Simulation summary

DFT (PBEsol) run on ScGaAl2N4 [Cm], -1.5% uniaxial strain along [010] finished: hole effective mass (harmonic mean over directions) = 1.251 m₀, elastic strain energy = 2.138 meV per atom, σ (uniaxial, tension positive) = -3.879 GPa
PBE+D3 run on trigonal gallium aluminum antimonide GaAlSb2 [P3m1] finished: hole effective mass (harmonic mean over directions) = 0.105 m₀
GLLB-SC run on monoclinic gallium aluminum phosphide Ga5AlP6 [Cm] finished: hole effective mass (harmonic mean over directions) = 0.267 m₀
r2SCAN meta-GGA run on orthorhombic strontium hafnium zirconium oxide Sr2HfZrO6 [Pmm2] (remark: doubtful) finished: hole effective mass (harmonic mean over directions) = 1.254 m₀
revPBE+D3(BJ) run on wurtzite beryllium monoxide [P6_3mc] finished: hole effective mass (harmonic mean over directions) = 0.906 m₀
DFT (PBEsol) run on Cd3ZnSn2O8 [Pm] finished: hole effective mass (harmonic mean over directions) = 2.598 m₀
PBE+D3(BJ) run on ScB5N6 [R32] (remark: doubtful) finished: hole effective mass (harmonic mean over directions) = 2.711 m₀
DFT (PBEsol) run on zircon-type hafnium(IV) silicate, +2.4% uniaxial strain along [100] finished: hole effective mass (harmonic mean over directions) = 2.277 m₀
DFT (PBE) run on ZrSi3O8 [Fmm2], -3% uniaxial strain along [001] (remark: doubtful) finished: hole effective mass (harmonic mean over directions) = 2.086 m₀
GLLB-SC run on PbCdSe2 [P3m1] (remark: doubtful) finished: hole effective mass (harmonic mean over directions) = 0.637 m₀
rev-vdW-DF2 run on monoclinic tungsten molybdenum oxide WMoO6 [P2_1/m], +1% biaxial strain in the (001) plane finished: hole effective mass (harmonic mean over directions) = 1.820 m₀, elastic strain energy = 2.194 meV per atom, ⟨σ∥⟩ (tension positive) = 2.830 GPa
LDA+SOC run on cubic cesium potassium sulfide CsKS [F-43m] (remark: doubtful) finished: hole effective mass (harmonic mean over directions) = 2.287 m₀